PBEsol+SOC run on tetragonal uranium iron silicide (UFe4Si4) (I4/m) (remark: not the ground state) finished: density of states within about 0.2 eV of the Fermi energy = 1.278 states/eV per atom, maximum site-projected spin moment = 1.049 μ_B, largest single-atom μ_orb (magnitude) = 0.873 μ_B
v2-sregTM run on rock-salt YS finished: density of states within about 0.2 eV of the Fermi energy = 0.455 states/eV per atom, average electron speed at the Fermi level = 8.681 10⁵ m/s
r²SCAN run on orthorhombic Ru-Co-Rh compound Ru3Co2Rh3 (Pmm2), at 7.5 GPa finished: density of states within about 0.2 eV of the Fermi energy = 1.024 states/eV per atom, spin polarization near the Fermi level = 4.97 %, maximum site-projected spin moment = 1.809 μ_B
LDA run on orthorhombic Al4CuAgPtNi (Pmm2) finished: density of states within about 0.2 eV of the Fermi energy = 0.273 states/eV per atom